{"compound": "RbLiCaBr4", "space_group": "P21/m, #11", "method": "r²SCAN+rVV10", "electron mass (at 4° from c) [m_e]": 0.36, "electron mass (along b) [m_e]": 0.39, "electron mass (at 4° from the normal to the bc plane) [m_e]": 0.51}
{"compound": "IrSF", "space_group": "R3m, #160", "method": "r²SCAN+rVV10", "electron mass (in the ab plane) [m_e]": 2.7, "electron mass (along c) [m_e]": 1.6}
{"compound": "CaMoO3", "space_group": "C2/c, #15", "method": "r²SCAN+U", "electron mass (along b) [m_e]": 5.1, "electron mass (at 14° from [101]) [m_e]": 5.8, "electron mass (at 15° from [10−1]) [m_e]": 8.5}
{"compound": "BaAgTeF", "space_group": "P4/nmm, #129", "method": "r²SCAN+rVV10", "electron mass (in the ab plane) [m_e]": 0.30, "electron mass (along c) [m_e]": 0.39}
{"compound": "ZnSnAsP", "space_group": "R3m", "method": "DFT-r2SCAN", "electron mass (in the ab plane) [m_e]": 0.066, "electron mass (along c) [m_e]": 0.11}
{"compound": "LiPbUS4", "space_group": "Imma, #74", "method": "DFT-r2SCAN", "electron mass (along b) [m_e]": 5.6, "electron mass (along c) [m_e]": 9.2, "electron mass (along a) [m_e]": 14}
{"compound": "YOs3O9", "space_group": "P21/m, #11", "method": "DFT-r2SCAN", "electron mass (normal to the bc plane) [m_e]": 0.60, "electron mass (along c) [m_e]": 2.0, "electron mass (along b) [m_e]": 3.5}
{"compound": "BaSrYWO6", "space_group": "P2, #3", "method": "r²SCAN+U", "electron mass (at 4° from [10−1]) [m_e]": 0.58, "electron mass (at 4° from [101]) [m_e]": 0.59}
{"compound": "Ca3MgBr8", "space_group": "R-3m, #166", "method": "r²SCAN+rVV10", "electron mass (in the ab plane) [m_e]": 0.42, "electron mass (along c) [m_e]": 0.91}
{"compound": "C3H19NNa2O12P2", "space_group": "P-1, #2", "method": "r²SCAN+rVV10", "electron mass (at 13° from a) [m_e]": 0.73, "electron mass (at 16° from [111]) [m_e]": 0.95, "electron mass (at 13° from [01−1]) [m_e]": 1.6}
{"compound": "LaAuN", "space_group": "I4/mmm, #139", "method": "DFT-r2SCAN", "electron mass (in the ab plane) [m_e]": 0.36, "electron mass (along c) [m_e]": 35}
{"compound": "Ba2MnTeSe2", "space_group": "Pnma, #62", "method": "r²SCAN+rVV10", "electron mass (along b) [m_e]": 0.49, "electron mass (along a) [m_e]": 0.71, "electron mass (along c) [m_e]": 0.81}
{"compound": "AcCrO4F", "space_group": "C2/m, #12", "method": "DFT-r2SCAN", "electron mass (at 4° from [10−1]) [m_e]": 2.6, "electron mass (along b) [m_e]": 2.8, "electron mass (at 16° from [101]) [m_e]": 2.8}
{"compound": "SrLa2Co3O9", "space_group": "P-1", "method": "r²SCAN+U", "electron mass (at 3° from [1−10]) [m_e]": 0.77, "electron mass (at 4° from [110]) [m_e]": 1.0, "electron mass (at 3° from the normal to the ab plane) [m_e]": 8.1}
{"compound": "Sr3CaMn3TiO12", "space_group": "Pma2", "method": "r²SCAN+U", "electron mass (along a) [m_e]": 0.27, "electron mass (along b) [m_e]": 0.42, "electron mass (along c) [m_e]": 1.7}
{"compound": "KLaSiO4", "space_group": "Pnma, #62", "method": "DFT-r2SCAN", "electron mass (along b) [m_e]": 6.9, "electron mass (along c) [m_e]": 7.8, "electron mass (along a) [m_e]": 28}